Simulation summary

Task: estimate the rev-vdW-DF2 result for Al(acac)(CH3)2 adsorbed on Rh(100) (acac: acetylacetonate).
Answer: shortest bond from adsorbate C to surface Rh 2.11 Å, shortest bond from adsorbate O to surface Rh 2.14 Å, Al-C bond length within the adsorbate 1.97 Å, longest C-C bond length within the adsorbate 1.51 Å, Al-O bond length within the adsorbate 1.86 Å and C-O bond length within the adsorbate 1.40 Å